crystal & space group & functional & inverse range of the screening [Å⁻¹] \\
\hline
ordered Ba$_{0.5}$Sr$_{0.5}$O & No. 166 & a fit to the RPA's screening (on r2SCAN's bands) & 1.37 \\
Ba3NF3 & P21/m & a fit to the RPA's screening (on r2SCAN's bands) & 1.24 \\
Zn3Ga7Ge3N13 & P63 & a fit to the RPA's screening (on r2SCAN's bands) & 1.39 \\
yttrium niobium oxide YNb$_3$O$_6$ & No. 182 & a fit to the RPA's screening (on r2SCAN's bands) & 1.39 \\
cesium beryllium arsenide CsBe$_4$As$_3$ & No. 123 & a fit to the RPA's screening (on r2SCAN's bands) & 1.23 \\
TlSnF3 & R3c & a fit to the RPA's screening (on r2SCAN's bands) & 1.21 \\
Bi$_2$OF$_4$ & No. 15 & a fit to the RPA's screening (on r2SCAN's bands) & 1.36 \\
ordered AlSb$_{0.5}$As$_{0.5}$ & No. 115 & a fit to the RPA's screening (on r2SCAN's bands) & 1.15 \\
luzonite-type In$_{0.25}$Ga$_{0.75}$P & No. 215 & a fit to the RPA's screening (on r2SCAN's bands) & 1.23 \\
Li2Ca2MgSn2Te6 & R-3m & a fit to the RPA's screening (on r2SCAN's bands) & 1.14 \\
thallium silver iodide Tl$_3$AgI$_4$ & No. 59 & a fit to the RPA's screening (on r2SCAN's bands) & 1.15 \\
Li$_2$Ca$_6$Mg$_3$ZrS$_{12}$ & No. 12 & a fit to the RPA's screening (on r2SCAN's bands) & 1.28 \\
Ti2RuIr2Ge2 & R3m & a fit to the RPA's screening (on r2SCAN's bands) & 1.49 \\
indium gallium aluminum phosphide In$_2$GaAlP$_4$ & No. 112 & a fit to the RPA's screening (on r2SCAN's bands) & 1.21 \\
Be$_5$Al$_6$Ge$_5$As$_{16}$ & No. 81 & a fit to the RPA's screening (on r2SCAN's bands) & 1.20 \\
cadmium beryllium telluride CdBe$_4$Te$_5$ & No. 5 & a fit to the RPA's screening (on r2SCAN's bands) & 1.20 \\